Simulation summary

α-quartz SiO2(0001) with 9.7 geminal silanols per nm², after adding 5.6 HF per nm², one impact of a neutral 50 eV Ar atom, incident along the normal, aimed at a point 0.1 Å from the highest Si atom, on a line that passes 0.63 Å from O 3.1 Å above the top and 0.63 Å from H 2.6 Å above the top, slab at 0 K / r2SCAN molecular dynamics (remark: not checked against measurements; the total energy wasn't well conserved; one trajectory, not a mean) / kinetic energy retained by the reflected argon: 1.82 eV / energy ratio E_1/E_0 of the scattered Ar projectile: 3.6 % / kinetic energy of the H2O (loose before the impact) ejected from the front: 2.92 eV / rotational and vibrational kinetic energy of the H2O (loose before the impact) ejected from the front (as it comes clear): 0.17 eV / kinetic energy of the O2H4 (stretched, or already in pieces) (from the loose H3O and H2O) ejected from the front: 1.58 eV / rotational and vibrational kinetic energy of the O2H4 (stretched, or already in pieces) (from the loose H3O and H2O) ejected from the front (as it comes clear): 2.23 eV